Simulation summary

## scheelite hafnium germanate, ion: Cu, by: interstitial, directions: 3
HSE06 (on a learned potential's structures, which DFT didn't relax again where its forces were small, with any size correction from that potential's own relaxations, and in HSE06's lattice) results
energy barrier for interstitial copper migration in three dimensions with the HSE06 hybrid functional: 1.68 eV